Simulation summary

β-GaS, ultrathin sheet, 1 layer thick by r2SCAN+D3(BJ) → ionization potential (IP) 6.47 eV [observed: GaS (P63/mmc): ionisation energy 6.5 eV]
(100)-oriented ordered InAs0.8Sb0.2 surface (I-4m2, no. 119), 8.8-Å-thick slab by PBE+D3 → ionization potential (IP) 4.64 eV
(10-11)-oriented In2 S3 surface (R-3c, no. 167), 11.0-Å-thick slab by GGA-PBE → ionization potential (IP) 6.39 eV
(010)-oriented monoclinic Ga2S3 surface (Cc, no. 9), 13.1-Å-thick slab by HSE06@PBE → ionization potential (IP) 6.86 eV
(11-20)-oriented ordered Mg0.5Zn0.5O surface (P3m1, no. 156), 9.9-Å-thick slab by GGA-PBE → ionization potential (IP) 5.76 eV
(010)-oriented Al1 B1 N2 surface (Cm, no. 8), 6.8-Å-thick slab by GGA-PBEsol → ionization potential (IP) 4.62 eV
(11-20)-oriented Na1 P1 Sn1 surface (P63mc, no. 186), 3.9-Å-thick slab by r²SCAN → ionization potential (IP) 3.94 eV
(010)-oriented P4 Sr3 surface (Fdd2, no. 43), 8.6-Å-thick slab by GGA-PBEsol → ionization potential (IP) 3.22 eV
(110)-oriented ordered NaBr0.5Cl0.5 surface (P4/mmm, no. 123), 5.8-Å-thick slab by PBE0@PBE → ionization potential (IP) 8.03 eV
MoSeTe (P-3m1), sheet, 4 layers by r²SCAN → ionization potential (IP) 5.03 eV
(11-20)-oriented ordered CdS0.5Te0.5 surface (R3m, no. 160), 6.7-Å-thick slab by GGA-PBEsol → ionization potential (IP) 5.58 eV
(001)-oriented scheelite-type YVO4 surface, 11.3-Å-thick slab by revPBE → ionization potential (IP) 7.01 eV